Simulation summary

Y3InN2 (P63/mmc) by HSE → calculated band gap E_g 0.00 eV